## tetragonal KBaUS4 (I4mm)
r2SCAN+rVV10 results
avg. Bader charge (K): 0.85 e
avg. Bader charge (Ba): 1.55 e
avg. Bader charge (U): 2.14 e
avg. Bader charge (S): -1.13 e

## RbFeHfS3 (P-1)
r2SCAN results
avg. Bader charge (Rb): 0.83 e
avg. Bader charge (Fe): 0.68 e
avg. Bader charge (Hf): 2.13 e
avg. Bader charge (S): -1.21 e

## monoclinic SrCuNiF6 (C2)
r2SCAN+U results
avg. Bader charge (Sr): 1.76 e
avg. Bader charge (Cu): 1.44 e
avg. Bader charge (Ni): 1.49 e
avg. Bader charge (F): -0.78 e

## tetragonal Ti2MnNi2Al5 (P4/mbm)
r2SCAN results
avg. Bader charge (Ti): 1.30 e
avg. Bader charge (Mn): -0.26 e
avg. Bader charge (Ni): -3.09 e
avg. Bader charge (Al): 0.77 e